DFT results

Formula  Case  Method  Remark  Desorption energy of the gaseous product [eV]
adsorbate-free β-Mo₂N(001)  etch step *NH2 + *NH → *N + NH3(g) (NH3 forming from NH2 and a neighbouring NH; once the site has reacted with 3 HBr), 1.44 nm² cell  r2SCAN+rVV10  not checked against measurements; its electronic state is in doubt; other bonds change too; r2SCAN+rVV10's magnetism here may be an artefact; the surface is metastable, as it has a lower form  1.18
fluorinated hexagonal wurtzite (P6_3mc) ZnO(10-10) with 11.9 F/nm²  ligand transfer F* + SiHCl3 → Cl* + SiHFCl2, which hands Cl to a top Zn atom (originally bonded to 4 F and 1 O), 1.34 nm² cell  rev-vdW-DF2//r2SCAN+rVV10  not checked against measurements; includes a rearrangement after desorption; the by-product is still bonded; the ligand ends on another atom; the surface is metastable, as it has a lower form  -1.22
α-cristobalite SiO₂(101) with a surface chlorine density of 4.9 nm⁻²  etch step (*O)2SiCl2 + HCl(g) + H2O(g) → (*O)SiCl3 + *OH + H2O(g) (HCl breaking the Si-O back bond, with H2O as the proton's relay; once the site has reacted with 1 HCl), 1.63 nm² cell  HSE06-D3(BJ)//r2SCAN+rVV10  not checked against measurements; a better way to the gas may need less  0.52
clean GaSb(110) surface  etch step *SbH2 + *SbH → *Sb + SbH3(g) (SbH3 forming from SbH2 and a neighbouring SbH; once the site has reacted with 3 HBr), 1.58 nm² cell  HSE06-D3(BJ)//r2SCAN+rVV10  not checked against measurements; a better way to the gas may need less; includes a rearrangement after desorption; other bonds change too  1.07
Ge(111), with one H on each top Ge atom  etch step (*Ge)2GeI2 → the surface without it + GeI2(g) (GeI2 leaving; once the site has reacted with 1 HI), 1.25 nm² cell  HSE06-D3(BJ)//r2SCAN+rVV10  r2SCAN+rVV10 missed its lab check on desorption; the product is barely a minimum  0.98
fluorinated rutile TiO2(110), with 5.2 terminal F and 5.2 bridging F per nm²  etch step *TiF + *O + HF(g) + H2O(g) → *TiF-F + *O-H + H2O(g) (HF splitting its H-F bond over TiF and O, with H2O as the proton's relay), 1.15 nm² cell  r2SCAN+rVV10  not checked against measurements; a better way to the gas may need less; sensitive to the slab's thickness; the product is barely a minimum; the surface is metastable, as it has a lower form  0.70
otherwise hydrogen-covered InN(0001) surface  reaction NH3(g) + C2H5* → NH2* + C2H6(g) (exchange with a surface group; the molecule's H atom bonds to the surface group's C atom, and the rest of the molecule stays on the surface) at a surface In atom, H on three top atoms in four, a neighbouring In bears H, 1.30 nm² cell  r2SCAN+rVV10  not checked against measurements; includes a rearrangement after desorption  -0.13
β-Si₃N₄(0001) with a NH₂ coverage of 6.0 nm⁻² and a NH coverage of 6.0 nm⁻²  etch step (*N)2TiF2 + HF(g) + H2O(g) → (*N)TiF3 + *NH + H2O(g) (HF breaking the Ti-N back bond, with H2O as the proton's relay; once the site has reacted with 1 HF; Ti in place of the reacting Si atom; the site also has a dative bond to *NH2), 1.50 nm² cell  rev-vdW-DF2//r2SCAN+rVV10  not checked against measurements; a better way to the gas may need less  0.49
(100)-oriented Si₀.₅Ge₀.₅ with a 2×1 surface whose dimer atoms each carry one F  etch step (*Si)SiF3 + *Ge-F → *Si-*Ge + SiF4(g), where the two that stay were already bonded before the step (SiF4 leaving, with a neighbour's F; once the site has reacted with 2 F2), at the Si that starts bonded to F at 1.56, F at 1.58, F at 1.60 and Si at 2.33 Å, whose 2.33 Å bond breaks, 1.22 nm² cell  r2SCAN+rVV10  this method missed its lab check on desorption; includes a rearrangement after desorption; may include the relief of strain in an etched pit; one random arrangement of the alloy  -0.11
W(110) with a terrace F coverage of 0.9 nm⁻²  etch step *WOF + *F → WOF2(g) (the W is an adatom, and takes F from the terrace), 1.13 nm² cell  RPBE//r2SCAN+rVV10  not checked against measurements; a structure isn't fully relaxed; its electronic state is in doubt; the open-shell product is less sure  3.56
amorphous Si₂N₂O with 1.7 × 10¹⁴ NH₂/cm², 3.4 × 10¹⁴ OH/cm² and 3.4 × 10¹⁴ NH/cm²  etch step (*N)(*O)2Si(OH) + H2O(g) + H2O(g) → (*N)(*O)Si(OH)2 + *OH + H2O(g) (H2O breaking the Si-O back bond, with a second H2O as the proton's relay), at the Si that starts bonded to O at 1.62, O at 1.63, O at 1.63 and N at 1.71 Å, whose 1.63 Å bond breaks, 1.18 nm² cell  rev-vdW-DF2//r2SCAN+rVV10  not checked against measurements; a better way to the gas may need less; its edge-sharing tetrahedra may be unusually reactive; one patch of a glass that a learned potential made; one site of one small amorphous model; the surface is metastable, as it has a lower form  1.03
InSb (110) surface, otherwise clean  reaction C2H5* → H* + C2H4(g) (β-hydride elimination; the group's β H atom goes to a surface Sb atom that is three or more bonds from its site) at two bonded surface atoms (In-C2H5 and bare Sb), 1.80 nm² cell  r2SCAN+rVV10  not checked against measurements  0.21
bare Cu(111)  reaction F* + SiF3* → SiF4 (ligand's removal by a reducing agent's fragment; following SiF4 → SiF3* + F*; the grafted Si is bonded to two Cu of the surface), 0.88 nm² cell  r2SCAN+rVV10  not checked against measurements; includes a rearrangement after desorption  -0.65
clean RuO₂(110)  etch step *Ru + *OH + HCl(g) → *Ru-Cl + H2O(g) (HCl turning OH into H2O; once the site has reacted with 1 HCl), 1.18 nm² cell  RPBE//r2SCAN+rVV10  not checked against measurements; a better way to the gas may need less; its electronic state is in doubt; r2SCAN+rVV10's magnetism here may be an artefact  1.44